First-principles data

crystal & symmetry & method & result \\
\hline
HfMnSi$_{2}$Se$_{6}$ & R3 & HSE06+D3 & calculated least direct gap 1.86 eV; density 5.58 g/cm³; energy above competing phases 21 meV/atom \\
Al$_{4}$Na$_{2}$O$_{7}$ & P-1 & HSE & calculated least direct gap 5.75 eV \\
CaLiBr$_{3}$Cl$_{2}$ & P2$_{1}$ & HSEsol & calculated least direct gap 2.77 eV; calculated band gap with spin-orbit coupling 2.74 eV; density 2.89 g/cm³; energy above competing phases 53 meV/atom \\
TaGaSr$_{2}$O$_{6}$ & I4/m & HSE & calculated least direct gap 5.69 eV \\